According to ωB97M-V//ωB97X-D3(BJ), the gas-phase reaction e + GaCl$_3$(PH$_3$) → GaCl$_2$(PH$_3$) + Cl⁺ + 2e (remark: not checked against measurements) has a thermochemical threshold E$_{th}$(0 K) of 17.32 eV.